DFT results

amorphous Al2O3 capped with amorphous ZrO2, O atom (bonded to 2 Al at 1.80 to 1.83 Å and 1 Zr at 2.17 Å; 4.7 Å from the defect's centre; 0.1 Å into the amorphous ZrO2 from the interface) at an O vacancy (charge +2; 0.9 Å into the amorphous Al2O3 from the interface) in a stack | PBEsol ΔSCF on HSE06 geometries (remark: atoms' shifts narrowly missed their lab check; one small model of the interface; includes a wider rearrangement of the stack; atoms move off their sites) | ΔE_B(O 1s) relative to the same atom in the defect-free system: 1.06 eV | initial-state part of the defect-induced O 1s BE shift (same atom, with vs. without the defect): 0.94 eV | ΔE_B^final(O 1s), screening term only, vs. the same atom without the defect: 0.12 eV